Q: What does PBE give for Mo2WO9 (P-3m1)?
A: The formation energy per atom is -2.0 eV per atom.

Q: What does PBEsol give for La4ZrSi2O12 (R-3)?
A: The formation energy per atom is -3.3 eV per atom.

Task: estimate the LDA result for ordered MoS₀.₂₅Se₀.₂₅Te₁.₅ (No. 6) (remark: doubtful: it includes the strain energy of another functional's geometry).
Answer: formation energy per atom -0.3 eV per atom

Task: estimate the PET-MAD-S 1.6 (machine-learned potential) result for ordered CdS₀.₅Se₀.₅ (No. 156).
Answer: formation energy per atom -0.8 eV per atom

Q: What does r²SCAN give for NaAgGeS3 (P21)?
A: The formation energy per atom is -0.6 eV per atom.

Q: What does rSCAN give for ZrTiO4 (Pmmm) (remark: doubtful: it includes the strain energy of another functional's geometry)?
A: The formation energy per atom is -3.5 eV per atom.
When ZrTiO4 (Pbcn) is measured, the formation enthalpy is -2024.1 kJ/mol, or -3.4964 eV/atom (298 K).

Task: estimate the PBEsol result for Hg₃S₂Se (No. 119).
Answer: formation energy per atom -0.2 eV per atom

Task: estimate the PET-MAD-S 1.6 (machine-learned potential) result for Rb2CdI4 (I4/mmm).
Answer: formation energy per atom -1.4 eV per atom

Q: What does WC give for wurtzite CdSe (P63mc) (remark: doubtful: it includes the strain energy of another functional's geometry)?
A: The formation energy per atom is -0.6 eV per atom.
Experimentally, it has a formation enthalpy of -142 kJ/mol (α, 298.15 K, third-law evaluation of vapour pressures, Knudsen torsion effusion).

Q: What does PBEsol give for niobium tungsten silicide (NbWSi₄) (No. 11)?
A: The formation energy per atom is -0.5 eV per atom.

Task: estimate the RPBE result for L10 FeNi (remark: doubtful: it includes the strain energy of another functional's geometry).
Answer: formation energy per atom 0.0 eV per atom

Task: estimate the PBEsol result for SrCuNiAs2 (I-4m2).
Answer: formation energy per atom -0.6 eV per atom

Task: estimate the rev-vdW-DF2 result for Al3InSb3N (R3m).
Answer: formation energy per atom -0.1 eV per atom

Q: What does SevenNet-0+D3(BJ) (machine-learned potential) give for NaSbSeTe (Pmn21) (remark: doubtful)?
A: The formation energy per atom is -0.6 eV per atom.

Task: estimate the MACE-MPA-0 (machine-learned potential) result for HfSnSi2O8 (I-4).
Answer: formation energy per atom -2.7 eV per atom

Q: What does PBEsol give for STaTe₃W (No. 6)?
A: The formation energy per atom is -0.4 eV per atom.

Task: estimate the PBEsol result for CHfN₂Ti₂ (No. 139).
Answer: formation energy per atom -1.6 eV per atom

Q: What does PBEsol give for PdAl (P213) (remark: doubtful: it includes the strain energy of another functional's geometry)?
A: The formation energy per atom is -0.9 eV per atom.
In the lab, PdAl (phase not stated) shows a formation enthalpy of -39 kcal/mol (298 K).

Task: estimate the PBEsol result for WC-type SZr (No. 187) (remark: doubtful: it includes the strain energy of another functional's geometry).
Answer: formation energy per atom -1.8 eV per atom

Q: What does PBEsol give for a sheet of AlGaTeSe?
A: The formation energy per atom is -0.4 eV per atom.

Q: What does PET-MAD-S 1.6 (machine-learned potential) give for ordered In₀.₅Al₀.₅As₀.₇₅Sb₀.₂₅ (No. 6)?
A: The formation energy per atom is -0.4 eV per atom.

Q: What does r²SCAN give for monoclinic HNaO (remark: doubtful: it includes the strain energy of another functional's geometry)?
A: The formation energy per atom is -1.5 eV per atom.
When HNaO (rhombic, Cmcm) is measured, the formation enthalpy is -425 kJ/mol (298 K).

Q: What does rev-vdW-DF2 give for a 2D sheet of tungsten sulfide (WS₂) (No. 31) (thickness 1 layer) (remark: doubtful: it includes the strain energy of another functional's geometry)?
A: The formation energy per atom is -0.7 eV per atom.

Task: estimate the LDA result for BiGeSbSe₄ (No. 160).
Answer: formation energy per atom -0.2 eV per atom